Simulation summary

We ran r2SCAN on cubic ScWC₂ (Fd3̄m) and found that its density ρ is 9.46 g/cm^3, its decomposition energy (negative if stable) is -18 meV/atom, its atomisation energy per atom is 7.28 eV/atom and its total density of states (TDOS) at EF is 0.26 per eV per atom.
When tetragonal Cu₂InAlTe₄ (I4̄) is calculated with HSE06, the computed smallest direct gap is 1.55 eV and the computed band gap including spin-orbit coupling is 1.31 eV.
When orthorhombic Y₂Si₃ (Amm2) is calculated with r²SCAN+rVV10, the density ρ is 4.28 g/cm^3, the decomposition energy (negative if stable) is 118 meV/atom, the atomisation energy per atom is 5.30 eV/atom and the total density of states (TDOS) at EF is 0.45 per eV per atom.
When the (11-20) surface of Ni2Nb9S6 (P-62m) (no spin) is calculated with r²SCAN+rVV10, the γ_surf is 1.59 J/m².
When monoclinic Y₂Sc₆Hf₃S₉ (Cm) is calculated with r2SCAN, the compression modulus is 93 GPa.
When Ti3Cu4Sn4 (P-43m) is calculated with r2SCAN, the E_f is -0.16 eV/atom.
We ran r2SCAN on rhombohedral NiAu₂O₂ (R3̄m) and found that its total magnetic moment per atom is 0.15 μ_B/atom.
When CsTa3WSi8N16 (P-6m2) is calculated with r2SCAN, the density ρ is 5.67 g/cm^3, the decomposition energy (negative if stable) is 24 meV/atom and the atomisation energy per atom is 6.24 eV/atom.
We ran r²SCAN+rVV10 on the (211) face of tetragonal NiInSb₂ (I4̄2d) (NM calculation) (remark: perhaps lowered by a distortion) and found that its γ_surf is 0.44 J/m².
When monoclinic Bi₂Sc₂In₂S₉ (P2₁/m) is calculated with r²SCAN with spin-orbit coupling, the Rashba character of the spin texture around the conduction band minimum in r²SCAN is 0.00 % and the valley splitting Δv of the valence band edge at the r²SCAN level is 0.000 meV.
We ran r²SCAN+rVV10 on cubic CsTlF₃ (Fm3̄m) and found that its E_f is -2.48 eV/atom.
When the (21̄1̄1) face of trigonal Ba₁₃Au₁₄Sb₁₄ (P3̄) is calculated with r2SCAN, the γ_surf is 0.60 J/m².
When the (0001) face of rhombohedral K₄ZnAs₂ (R3̄m) is calculated with r²SCAN+rVV10, the VBM depth below vacuum (semi-local functional) is 2.63 eV and the depth of the conduction band minimum below the vacuum level in semilocal DFT is 1.52 eV.
When Sm4Ni6Si6I (P-4m2) is calculated with r2SCAN, the density ρ is 6.72 g/cm^3, the decomposition energy (negative if stable) is 19 meV/atom and the total density of states (TDOS) at EF is 0.47 per eV per atom.
We ran PBEsol on the (0001) face of hexagonal Ta₆Nb₃Tl₃N₄ (P6₃/mcm) and found that its γ_surf is 0.55 J/m².
We ran r2SCAN on orthorhombic Ba₈Y₄Cu₁₂O₂₅ (Cmmm) and found that its maximum local magnetic moment is 0.50 μB, its μ0M is 0.00 T and its absolute DOS spin polarization at EF is 0.00 %. In experiments on YBa2Cu3O6.25 (alloy, P4/mmm), the ordered moment is 0.45 μB (single crystal, for Cu, in the basal plane, plane Cu2 site, saturation value, neutron diffraction).
When triclinic Hf₃₂O₁₅N₃₂ (P1) is calculated with r2SCAN, the computed E_gap is 1.24 eV.
When monoclinic BaYCuSe₃ (P2₁/m) is calculated with HSE06, the computed E_gap is 1.50 eV.
When the (001) face of monoclinic Ru₉Pt₈Cu₆Au₄ (Cm) (slab: large) is calculated with r2SCAN, the H adsorption energy (r2SCAN) is -0.08 eV, the E_ads of OOH (r2SCAN) is 4.29 eV and the r²SCAN adsorption energy difference ΔE_H − ΔE_OOH is -4.37 eV.
When cubic Hf₂MnIr (Fm3̄m) is calculated with r2SCAN, the volume is 16.5 Å3/atom.
We ran r2SCAN on hexagonal Y₂Pd₃H₉ (P6/mmm) and found that its rigidity modulus is 16 GPa and its Young's modulus is 45 GPa.
We ran vdW-DF-cx on rhombohedral Lu₂Sc₂O₄(OH)₂Se (R3̄m) and found that its density ρ is 6.51 g/cm^3 and its decomposition energy (negative if stable) is 89 meV/atom.
When tetragonal LuCo₂Si₂ (I4/mmm) is calculated with r2SCAN, the E_f is -0.75 eV/atom.
We ran r2SCAN on trigonal PbSiTeO₆ (P312) and found that its total magnetic moment per atom is 0.00 μ_B/atom.